Computed values

Ge3Pd4SbSr2 [P-4m2] | r²SCAN | G 27.9 GPa | modulus of elasticity 75.8 GPa | ν 0.36 | volumetric mass density 7.54 g/cm³ | hydrostatic bulk modulus 89.9 GPa | AU 0.61
RuSi2TaY2 [P-4m2] | r²SCAN | mean Bader charge on yttrium atoms 1.47 e | mean Bader charge on tantalum atoms 1.04 e | mean Bader charge on ruthenium atoms -1.01 e | mean Bader charge on silicon atoms -1.49 e